DFT results

Compound	Symmetry	Method	Result
Na<sub>3</sub>Zn<sub>2</sub>AuO<sub>6</sub>	No. 12	r2SCAN + spin-orbit coupling	valence-band spin splitting 0.00 meV; spin-splitting parameter α of the valence band 0.00 eV Å; spin splitting Δ<sub>CB</sub> 0.00 meV; conduction band spin splitting parameter α<sub>c</sub> 0.00 eV Å
Rb3LiCd2H8	P-3m1	r2SCAN + spin-orbit coupling	valence-band spin splitting 0.00 meV; spin-splitting parameter α of the valence band 0.00 eV Å; spin splitting Δ<sub>CB</sub> 0.00 meV; conduction band spin splitting parameter α<sub>c</sub> 0.00 eV Å
CdIn<sub>2</sub>GeAs<sub>4</sub>	No. 121	r2SCAN + spin-orbit coupling	valence-band spin splitting 1 meV; spin-splitting parameter α of the valence band 0.20 eV Å; spin splitting Δ<sub>CB</sub> 0.00 meV; conduction band spin splitting parameter α<sub>c</sub> 0.09 eV Å
AgAuF<sub>6</sub>	No. 148	r2SCAN + spin-orbit coupling	valence-band spin splitting 0.00 meV; spin-splitting parameter α of the valence band 0.00 eV Å; spin splitting Δ<sub>CB</sub> 0.00 meV; conduction band spin splitting parameter α<sub>c</sub> 0.00 eV Å
Ac<sub>2</sub>NHTe	No. 119	r2SCAN + spin-orbit coupling	valence-band spin splitting 69 meV; spin splitting Δ<sub>CB</sub> 0.00 meV
BaMg<sub>3</sub>GeN<sub>4</sub>	No. 8	r2SCAN + spin-orbit coupling	valence-band spin splitting 0.00 meV; spin-splitting parameter α of the valence band 0.08 eV Å; spin splitting Δ<sub>CB</sub> 0.00 meV; conduction band spin splitting parameter α<sub>c</sub> 0.06 eV Å
Sr4SnTe5	I4/mmm	r2SCAN + spin-orbit coupling	valence-band spin splitting 0.00 meV; spin-splitting parameter α of the valence band 0.00 eV Å; spin splitting Δ<sub>CB</sub> 0.00 meV; conduction band spin splitting parameter α<sub>c</sub> 0.00 eV Å
Na<sub>2</sub>YBiS<sub>4</sub>	No. 10	r2SCAN + spin-orbit coupling	valence-band spin splitting 0.00 meV; spin-splitting parameter α of the valence band 0.00 eV Å; spin splitting Δ<sub>CB</sub> 0.00 meV; conduction band spin splitting parameter α<sub>c</sub> 0.00 eV Å
RbH<sub>2</sub>SI	No. 51	r2SCAN + spin-orbit coupling	valence-band spin splitting 0.00 meV; spin-splitting parameter α of the valence band 0.00 eV Å; spin splitting Δ<sub>CB</sub> 0.00 meV; conduction band spin splitting parameter α<sub>c</sub> 0.00 eV Å
ZrP2O7	Pa-3	r2SCAN + spin-orbit coupling	valence-band spin splitting 0.00 meV; spin-splitting parameter α of the valence band 0.00 eV Å; split-off gap in the conduction band 0.011 eV; spin splitting Δ<sub>CB</sub> 0.00 meV; conduction band spin splitting parameter α<sub>c</sub> 0.00 eV Å
Ga<sub>2</sub>TeSe<sub>2</sub>	No. 9	r2SCAN + spin-orbit coupling	valence-band spin splitting 38 meV; spin splitting Δ<sub>CB</sub> 13 meV; conduction band spin splitting parameter α<sub>c</sub> 0.69 eV Å
Li<sub>6</sub>WP<sub>4</sub>	No. 186	r2SCAN + spin-orbit coupling	valence-band spin splitting 0.00 meV; spin splitting Δ<sub>CB</sub> 0.00 meV
gamma-eucryptite (LiAlSiO4)	Pc	r2SCAN + spin-orbit coupling	valence-band spin splitting 0.00 meV; spin splitting Δ<sub>CB</sub> 0.00 meV
Li2BiIO6	R-3	r2SCAN + spin-orbit coupling	valence-band spin splitting 0.00 meV; spin-splitting parameter α of the valence band 0.00 eV Å; spin splitting Δ<sub>CB</sub> 0.00 meV; conduction band spin splitting parameter α<sub>c</sub> 0.00 eV Å
AgCuSe (silver copper selenide)	No. 8	r2SCAN + spin-orbit coupling	valence-band spin splitting 4 meV; spin splitting Δ<sub>CB</sub> 8 meV; conduction band spin splitting parameter α<sub>c</sub> 0.36 eV Å
BaHg2ZnF8	P2/m	r2SCAN + spin-orbit coupling	valence-band spin splitting 0.00 meV; spin-splitting parameter α of the valence band 0.00 eV Å; spin splitting Δ<sub>CB</sub> 0.00 meV; conduction band spin splitting parameter α<sub>c</sub> 0.00 eV Å
CsY(SeO4)2	P-3	r2SCAN + spin-orbit coupling	valence-band spin splitting 0.00 meV; spin-splitting parameter α of the valence band 0.00 eV Å; spin splitting Δ<sub>CB</sub> 0.00 meV; conduction band spin splitting parameter α<sub>c</sub> 0.00 eV Å
K<sub>2</sub>BaBe<sub>2</sub>H<sub>8</sub>	No. 166	r2SCAN + spin-orbit coupling	valence-band spin splitting 0.00 meV; spin-splitting parameter α of the valence band 0.00 eV Å; spin splitting Δ<sub>CB</sub> 0.00 meV; conduction band spin splitting parameter α<sub>c</sub> 0.00 eV Å
Ca<sub>3</sub>In<sub>2</sub>Br<sub>8</sub>	No. 12	r2SCAN + spin-orbit coupling	valence-band spin splitting 0.00 meV; spin-splitting parameter α of the valence band 0.00 eV Å; spin splitting Δ<sub>CB</sub> 0.00 meV; conduction band spin splitting parameter α<sub>c</sub> 0.00 eV Å
Sr3GeSe4	Pmm2	r2SCAN + spin-orbit coupling	valence-band spin splitting 110 meV; spin splitting Δ<sub>CB</sub> 71 meV
PaS<sub>2</sub>Cl	No. 63	r2SCAN + spin-orbit coupling	valence-band spin splitting 0.00 meV; spin-splitting parameter α of the valence band 0.00 eV Å; spin splitting Δ<sub>CB</sub> 0.00 meV; conduction band spin splitting parameter α<sub>c</sub> 0.00 eV Å
Zr(H2PO4)(PO4)·2H2O	P21	r2SCAN + spin-orbit coupling	valence-band spin splitting 0.00 meV; spin splitting Δ<sub>CB</sub> 0.00 meV; conduction band spin splitting parameter α<sub>c</sub> 0.08 eV Å
Sr2NbWN5	Cmc2_1	r2SCAN + spin-orbit coupling	valence-band spin splitting 7 meV; spin splitting Δ<sub>CB</sub> 17 meV
C26H10F8	P-1	r2SCAN + spin-orbit coupling	valence-band spin splitting 0.00 meV; spin-splitting parameter α of the valence band 0.00 eV Å; spin splitting Δ<sub>CB</sub> 0.00 meV; conduction band spin splitting parameter α<sub>c</sub> 0.00 eV Å
C<sub>16</sub>H<sub>20</sub>FeN<sub>14</sub>S<sub>2</sub>	No. 2	r2SCAN + spin-orbit coupling	valence-band spin splitting 0.00 meV; spin-splitting parameter α of the valence band 0.00 eV Å; spin splitting Δ<sub>CB</sub> 0.00 meV; conduction band spin splitting parameter α<sub>c</sub> 0.00 eV Å
Li4PdP2S8	P-1	r2SCAN + spin-orbit coupling	valence-band spin splitting 0.00 meV; spin-splitting parameter α of the valence band 0.00 eV Å; spin splitting Δ<sub>CB</sub> 0.00 meV; conduction band spin splitting parameter α<sub>c</sub> 0.00 eV Å
GaSiO<sub>3</sub>	No. 162	r2SCAN + spin-orbit coupling	valence-band spin splitting 0.00 meV; spin-splitting parameter α of the valence band 0.00 eV Å; spin splitting Δ<sub>CB</sub> 0.00 meV; conduction band spin splitting parameter α<sub>c</sub> 0.00 eV Å
C<sub>6</sub>H<sub>8</sub>N<sub>4</sub>	No. 33	r2SCAN + spin-orbit coupling	valence-band spin splitting 0.00 meV; spin splitting Δ<sub>CB</sub> 0.00 meV
C<sub>16</sub>H<sub>30</sub>Al<sub>2</sub>N<sub>2</sub>O<sub>2</sub>	No. 2	r2SCAN + spin-orbit coupling	valence-band spin splitting 0.00 meV; spin-splitting parameter α of the valence band 0.00 eV Å; spin splitting Δ<sub>CB</sub> 0.00 meV; conduction band spin splitting parameter α<sub>c</sub> 0.00 eV Å
RbLaHgSe3	Cmcm	r2SCAN + spin-orbit coupling	valence-band spin splitting 0.00 meV; spin-splitting parameter α of the valence band 0.00 eV Å; spin splitting Δ<sub>CB</sub> 0.00 meV; conduction band spin splitting parameter α<sub>c</sub> 0.00 eV Å
C4H4FN3O	P21/c	r2SCAN + spin-orbit coupling	valence-band spin splitting 0.00 meV; spin-splitting parameter α of the valence band 0.00 eV Å; spin splitting Δ<sub>CB</sub> 0.00 meV; conduction band spin splitting parameter α<sub>c</sub> 0.00 eV Å
TeAt3	C2/m	r2SCAN + spin-orbit coupling	valence-band spin splitting 0.00 meV; spin-splitting parameter α of the valence band 0.00 eV Å; spin splitting Δ<sub>CB</sub> 0.00 meV; conduction band spin splitting parameter α<sub>c</sub> 0.00 eV Å